Calculated properties

## Ti4NbGa3 (I4/mmm), (100) surface, 10.9 Å film
GGA-PBEsol results
DOS near EF (about ±0.2 eV): 0.888 states/eV per atom

## SrPdZnSn2, (100) film, thickness ≈ 9 Å, indices referred to the ordered cell
HSE results
remark: doubtful
DOS near EF (about ±0.2 eV): 0.421 states/eV per atom

## Ir2Co5 (C2/m), (001) surface, 11.2 Å film
mTASK results
DOS near EF (about ±0.2 eV): 0.668 states/eV per atom
DOS spin polarization near EF: -61.62 %
highest spin magnetic moment among all atomic sites: 2.352 Bohr magnetons

## (010)-oriented TiIr2 surface (Cmmm), film thickness 17.7 Å
optB88-vdW results
DOS near EF (about ±0.2 eV): 0.742 states/eV per atom

## (010)-oriented Ca2NiCuSn4 surface (Amm2), film thickness 8.7 Å
HSE results
DOS near EF (about ±0.2 eV): 0.359 states/eV per atom

## 1T-NbTe2
rVV10 results
DOS near EF (about ±0.2 eV): 0.707 states/eV per atom
average vF: 4.153 10⁵ m/s

## (0001)-oriented Fe4Co3 surface (R-3m), film thickness 5.7 Å
HSEsol results
DOS near EF (about ±0.2 eV): 0.290 states/eV per atom
highest spin magnetic moment among all atomic sites: 3.392 Bohr magnetons

## Ni3ZnAl2 (P4/mmm)
r²SCAN results
DOS near EF (about ±0.2 eV): 0.453 states/eV per atom